Simulation summary

## hydroxyl-covered anatase TiO₂(001) with a terminal OH density of 4.7 × 10¹⁴ cm⁻², surface O atom (bonded to H and 2 Ti; 1.3 Å below the adsorbate-free surface's top heavy atom) beside intact adsorbed Si(nPr)Cl3, adsorbate coverage of 0.78 per nm²
HSE06 ΔSCF on r2SCAN+rVV10 geometries results
remark: its lab check passed, but had no case like this; the real surface's full reconstruction is left out
binding energy E_b of the oxygen 1s level with respect to the vacuum level of the surface without adsorbates (calibrated to one measured line): 537.03 eV
O 1s BE shift from the substrate signal: 1.27 eV

## aqueous cleavage of the Si-O bond of Si(CH₂CH₂CF₃)(CH₃)₂-OSiH₃ (a cluster model of a silylated oxide or low-k film) by water, associative pathway in pure water, 3 extra explicit H2O
B3LYP-D4/C-PCM results
remark: this method missed its lab check
Gibbs free energy increase at 25 °C between the two points that define the ωB97M-V barrier: 159.4 kJ/mol

## pristine Cu₂O(111), C atom (in C3H9Si; bonded to 3 H and Si; one of 2 alike) of reacted SiMe3Cl (split into C3H9Si (on Cu and O) and Cl (on Cu)), adsorbate coverage of 0.81 per nm²
r2SCAN+rVV10 results
remark: another termination may be more stable; the surface is metastable, as it has a lower form; includes a rearrangement of the slab; other products may be lower
bonded C–H distance: 1.09 Å
bonded C–Si distance: 1.85 Å
vertical position with respect to the top non-H surface atom prior to adsorption: 2.2 Å

## bulk SnF4 in I4/mmm, etch reaction SnF4(s) + 2 HI(g) → SnF2I2(g) + 2 HF(g)
RPBE//r2SCAN+rVV10 results
remark: only r2SCAN+rVV10 has a lab check's verdict
overall reaction energy per atom removed: -1.06 eV

## magnesium- and germanium-codoped wurtzite AlN, with 4.17% and 4.17% of cation sites occupied, respectively, no applied stress, one quasirandom Al₄₄Mg₂Ge₂N₄₈ supercell, single-domain homogeneous reversal by way of the h-BN-type structure
GGA-PBEsol results
remark: the same calculation in r2SCAN+rVV10 missed its lab check; real films switch at far lower fields
intrinsic coercive field from the maximum slope of the switching path, forward: 28.3 MV/cm
intrinsic coercive field from the maximum slope of the switching path, backward: 28.3 MV/cm

## monoclinic HfO2 in P21/c, Al on Hf's site next to Lu on Hf's site, charge -2, atom: Lu with 7 O at 2.14 to 2.41 Å, part of the defect
r2SCAN ΔSCF results
remark: such values missed their lab check, which had only other elements
Lu 4d XPS chemical shift vs. Lu on the Hf site (q = -1): 0.02 eV
initial-state term of ΔE_B(Lu 4d) (reference: Lu on the Hf site, defect charge -1): -0.01 eV
final-state component of the Lu 4d CLS (vs. Lu_Hf with q = -1): 0.03 eV

## Ir(111), with a quarter layer of O in fcc hollows (2×2), band of the rock of CH2 bonded to C and Ir (mixed with the skeletal bend at C bonded to three C and Ru; one mode per cell) at the reacting site after the step Ru(EtCp)2 → C14H17Ru* + H* (Ru(EtCp)2 dissociates at a C-H bond of an ethyl's CH3), 1.0 nm² cell
r2SCAN+rVV10 results
remark: such values missed their lab check in r2SCAN+rVV10; the product may have lower forms
harmonic wavenumber: 649 1/cm

## interstitial sulfur just below the ruthenium (101̄0) surface, S: 1.4 at./nm², strongest-binding site 2.15–4.3 Å deep
rev-vdW-DF2 results
remark: metastable, as a structure with a displaced host atom lies lower
signed vertical distance of S above the clean slab's top atoms: -3.57 Å
r(S–nearest Ru): 2.10 Å
AIM atomic charge q_S: -0.40 e

## amorphous In-Zn mixed oxide with a molar In-to-Zn ratio of 1:5, Zn atom (bonded to 4 O; 2.49 Å from the defect) at interstitial H (charge -1; as a hydroxyl; nearest metals Zn at 2.3 Å, Zn at 2.5 Å, Zn at 2.5 Å, Zn at 2.5 Å and In at 2.8 Å)
r2SCAN meta-GGA results
remark: not checked against measurements; a learned potential made the glass; it may ionize in a larger cell; metals trap two of the electrons, and in HSE06 such forms are almost never as stable as charge +1; includes a lasting rearrangement of the glass; without the cell's charged background, about 0.2 eV higher per unit of positive charge; with the core hole its sign may differ
Zn 1s XPS binding energy shift (initial-state approximation) referenced to the mean of all Zn sites in the defect-free film: 0.07 eV
Zn 1s BE shift (initial state only, same atom, defective minus pristine): -0.16 eV

## V_O defect in amorphous In-Ga-Mg oxide, In/Ga/Mg = 1/1/1
HSE06 hybrid DFT results
remark: a learned potential made the glass; probably too shallow; leaves out levels buried in the valence band
site-to-site standard deviation of the filled Kohn-Sham defect level, q = 0: 0.43 eV

## amorphous 1:1:4 indium-gallium-zinc oxide, O atom (bonded to 1 Ga and 2 Zn; 2.89 Å from the defect) at an O vacancy holding one H (charge +1; as H on metal; the missing O was bonded to 1 In, 1 Ga and 2 Zn; nearest metals Ga at 1.8 Å, Zn at 2.0 Å, In at 2.5 Å, Zn at 2.6 Å and Ga at 3.2 Å)
HSE06 on r2SCAN geometries results
remark: such values missed their lab check; a learned potential made the glass
¹⁷O C_Q: 5.88 MHz

## bare cubic TaN(100), distorted, C atom (bonded to 3 H and C; one of 3 alike) of intact adsorbed dicobalt hexacarbonyl tert-butylacetylene, coverage 0.65 per nm²
r2SCAN+rVV10 results
remark: the thin slab distorts; the surface is metastable, as it has a lower form; a lower magnetic state wasn't used; partly dissociated, with a bond stretched by over 18%
bonded C–H distance: 1.09 Å
d_C-C: 1.54 Å
vertical position with respect to the top non-H surface atom prior to adsorption: 5.8 Å

## adsorbate-free Cu(111), Cl atom (bonded to W) of intact adsorbed WCl5, adsorbate coverage of 1.14 per nm²
r2SCAN ΔSCF on r2SCAN+rVV10 geometries results
remark: not checked against measurements; may be in another magnetic state
Cl 2p3/2 BE shift, initial-state part (adsorbate-free surface WF added, reference: Cl bonded to H in gas-phase HCl): -0.55 eV

## the gas-phase ion-pair formation e⁻ + MnCp(CO)2(N2) → Mn(CO)2(N2)⁺ + Cp⁻ + e⁻
ωB97M-V//ωB97X-D3(BJ) results
remark: not checked against measurements
thermochemical onset at 0 K: 8.47 eV

## a-SiO₂ with 4.1 surface OH sites per nm², band of the Si-O stretch of O bonded to Hf and Si (the higher in wavenumber of 2 such; one mode per cell) at the reacting site after the step (O)2Hf(NEtMe)2* + H2O → (O)2Hf(NEtMe)(OH)* + HNEtMe (earlier: Hf(NEtMe)4 binds at O-H and loses NEtMe as HNEtMe, then the grafted group loses NEtMe as HNEtMe to another O-H), cell area 1.5 nm²
r2SCAN+rVV10 results
remark: one small patch, and a learned potential made the glass; the product may have lower forms
mean length of the bonds involved in the stretch: 1.605 Å
Cartesian spring constant between the bonded atoms along the internuclear axis: 26.8 eV/Å²
share of the assigned vibration in the band: 42 %

## hafnium zirconium oxide (HfZrO₄) in No. 7, H–Ta defect pair (Hᵢ–Ta_{Hf}), spin magnetic moments of 1 and 0 μB in charge states -1 and -2, respectively, metastable in charge state -1
HSE06 hybrid DFT results
trap level E_t − E_v (1−/2−): 4.71 eV
trap depth E_c − E_t (1−/2−): 0.91 eV

## diffusion of the interstitial B along the (114)[1-10] symmetric tilt grain boundary in C11b MoSi2
RPBE results
remark: not checked against measurements; a path might leave an antisite behind
ΔE_m ([11̄0]): 1.53 eV
lowest-direction migration energy relative to bulk: -0.27 eV
migration barrier in the easiest direction minus the bulk's, plus the segregation energy: -1.64 eV

## gas-phase reaction Zr(OH)(OMe)3 → Zr(OH)(OMe)2 + OMe
a collision-limit estimate on ωB97M-V//PBE0-D3(BJ) results
remark: not checked against measurements
upper-limit estimate of log10(k_∞ / s⁻¹) at T = 200 °C: -32.9
upper-limit estimate of log10(k_∞ / s⁻¹) at T = 300 °C: -23.9
upper-limit estimate of log10(k_∞ / s⁻¹) at T = 400 °C: -17.5

## α-PdCl₂, (110) surface, reaction Pd* + 2 Cl* + 2 CF3COOH(g) → Pd vacancy + Pd(CF3COO)2(g) + 2 HCl(g) at a top Pd atom (originally bonded to 4 Cl), 1.55 nm² surface cell
r2SCAN+rVV10 results
remark: this method missed its lab check on which materials etch
overall reaction energy per atom removed: 4.89 eV

## the gas-phase protolysis SiBr3OCH3 + CH3OH → SiBr2(OCH3)2 + HBr
transition-state theory with Eckart tunneling on ωB97M-V//ωB97X-D3(BJ) results
remark: this method missed its lab check on rates
log₁₀[k_∞(100 °C)/(cm³ molec⁻¹ s⁻¹)]: -22.5
log₁₀[k_∞(200 °C)/(cm³ molec⁻¹ s⁻¹)]: -20.9
log₁₀[k_∞(300 °C)/(cm³ molec⁻¹ s⁻¹)]: -19.9
log₁₀[k_∞(400 °C)/(cm³ molec⁻¹ s⁻¹)]: -19.1

## aqueous conversion of [TaO(C7H4O3)(OH)2(H2O)]⁻ (distorted octahedral, singlet, ligand bound by 1 carboxyl O and 1 phenolic O) to [TaO(C7H4O3)(OH)2]⁻ (square pyramidal, singlet, ligand bound by 1 carboxyl O and 1 phenolic O), balanced by liquid water; ligand, in any protonation state: salicylate
r2SCAN-D4/SMD//B3LYP-D4 with no outer waters results
remark: not checked against measurements
standard Gibbs energy change (ΔG°, 25 °C): 8.4 kJ/mol

## amorphous In-Ga oxide (In:Ga = 1:1), In atom (bonded to 5 O; 2.08 Å from the defect) at an O vacancy (charge +2; the missing O was bonded to 3 In and 1 Ga; nearest metals In at 2.1 Å, Ga at 2.2 Å, In at 2.3 Å, In at 2.6 Å and Ga at 3.4 Å)
HSE06 on r2SCAN geometries results
remark: such values missed their lab check, which had only other elements; a learned potential made the glass
¹¹⁵In quadrupolar coupling constant C_Q: 307 MHz

## the aqueous cleavage of the Si-N bond of Si(CH2SiH3)(OH)2-NHSiH3 (a cluster model of SiCN) by H3PO4 with H3O⁺, 3 further explicit waters, etchant at 1 mol/L, its parts already together, associative path
ωB97M-V/SMD//B3LYP-D4 results
remark: this method missed its lab check
E_el(reactant complex) − E_el(separated reactants): -67.8 kJ/mol
E_el(TS1, Si-O formation) − E_el(separated reactants): -49.8 kJ/mol
electronic energy of the adduct intermediate relative to the separated reactants: -86.6 kJ/mol
electronic energy of the second saddle point (Si-N breaking) relative to the separated-reactant asymptote: -72.1 kJ/mol
electronic energy of the post-reactive complex measured from the reactants at infinite separation: -128.0 kJ/mol

## Si in No. 227, Nb_Si at the extrinsic Frank partial, Burgers vector 1/3⟨111⟩, line along ⟨110⟩, fault plane (111), core structure: 5/7 ring, with every atom fourfold, one defect per 15.4 Å of line
r2SCAN meta-GGA results
remark: this method missed its lab check
dislocation binding energy of the defect with charge 0, positive if attractive: 2.17 eV